Simulation summary

YMnNiSi2 [I-4m2] by DFT-r2SCAN -> DOS at the Fermi level 0.42 per eV per atom
beta-ditantalum hydride [C222] by DFT-r2SCAN -> DOS at the Fermi level 0.48 per eV per atom
Y4IrTe2Se [P2/m] by r²SCAN+rVV10 -> DOS at the Fermi level 0.52 per eV per atom
YPd12B4 [Im-3] by DFT-r2SCAN -> DOS at the Fermi level 0.18 per eV per atom
Nb3V5 [Cmmm] by DFT-r2SCAN -> DOS at the Fermi level 1.22 per eV per atom
Sc5ZrAl2 [Pbam] by DFT-r2SCAN -> DOS at the Fermi level 0.94 per eV per atom
Pd4CuAl [C2/m] by DFT-r2SCAN -> DOS at the Fermi level 0.32 per eV per atom
TiTaGe2As2 [P4mm] by DFT-r2SCAN -> DOS at the Fermi level 0.22 per eV per atom
Hf3Au4Ge2 [P-62m] by DFT-r2SCAN -> DOS at the Fermi level 0.26 per eV per atom
LaFeGe3 [I4mm] by DFT-r2SCAN -> DOS at the Fermi level 0.32 per eV per atom
Li4MgPt2Zn [P-4m2] by DFT-r2SCAN -> DOS at the Fermi level 0.27 per eV per atom
SrMg10Ag2 [Fmmm] by DFT-r2SCAN -> DOS at the Fermi level 0.60 per eV per atom